Simulation summary

Formula  System  Theory  Remark  Result
amorphous SiO2 with 4.1 OH per nm², carrying the product of Ru(chd)(CO)3 → Ru(chd)(CO)2* + CO  reaction Ru(chd)(CO)2* + H2 → Ru(chd)(CO)(H2)* + CO (with the co-reactant's H-H bond parted), lateral cell area: 1.45 nm²  ωB97M-V//r²SCAN+rVV10  not checked against measurements; a higher saddle may lie on the way; one patch of a glass that a learned potential made; the precursor's own reaction is doubtful; the slab has a lower form  Ea from the adsorbed state 1.17 eV; saddle-point energy relative to the isolated reactants 1.14 eV; largest barrier from a minimum on the path itself 1.49 eV
H/Si(001)-(2×1) with rebonded SB-type steps  reaction BH3(g) + H* → BH2* + H2(g) (exchange with a surface group; the two bonds swap partners) at a surface Si atom that is rebonded to a step, 4.73 nm² slab cell  RPBE//r²SCAN+rVV10  not checked against measurements; a higher saddle may lie on the way; the saddle covers only a later part of the step  activation barrier from the adsorbed state 0.58 eV; energy of the transition state above the separated reactants 0.09 eV